Calculated properties

Crystal & Space group & System & Functional & Remark & Smallest nearest-neighbour separation between fluorine atoms [angstrom] & d$_{min}$(F–N) [angstrom] & d$_{min}$(F–Ta) [angstrom] & Smallest nearest-neighbour separation between nitrogen atoms [angstrom] & d$_{min}$(N–Ta) [angstrom] & Smallest nearest-neighbour separation between tantalum atoms [angstrom] \\
\hline
Ta2N & P-3m1 & randomly placed F atoms on N sites, 12.1 per 100 lattice sites, or 36% of the N sites & DFT (PBEsol) & the lattice partly rebuilt itself on relaxing; a cell changed shape, which a film might not allow & 2.15 & 2.33 & 2.03 & 2.83 & 1.99 & 2.56 \\